Simulation summary

Within PBEsol, SrRu2S4O2 (C2) is found to have an electronic DOS in a window of about ±0.2 eV centered on the Fermi energy of 0.470 states/eV per atom.
ordered Mg₀.₅Cd₀.₅PtO₃ (R3) was studied in vdW-DF3-opt1, where its mean atomic volume equals 11.2 Å³/atom.
GeSi5 (I-4m2) (-3% uniaxial strain along [110], other dimensions held) was studied in HSE06, where its calculated direct band gap equals 1.119 eV.
Ti₃Ni₂Au₃ (P6̄2m) was studied in EAM (force field) (remark: doubtful: it relaxed to a cell whose proportions differ from the given one's by over 8%), where its lowest optical phonon frequency at Γ (imaginary shown as negative) equals 44.18 cm⁻¹.
Within r2SCAN, RbH₂I (Pmmn) is found to have a mean atomic volume of 32.3 Å³/atom.
Within r2SCAN, ordered Mg₀.₅Zn₀.₅Se (P3m1) (at p = 1.5 GPa) is found to have a mean atomic volume of 23.9 Å³/atom.
Within PBEsol, ordered Rh₂NiAl₀.₅In₂.₅ (I4/mmm) (in the unit cell of Co₄Ni₂AlIn₅) (remark: without LO-TO splitting) is found to have a top zone-centre optical mode of 309 cm⁻¹.
Cu3Te2 (P4mm) was studied in optB88-vdW, where its mean atomic volume equals 20.9 Å³/atom.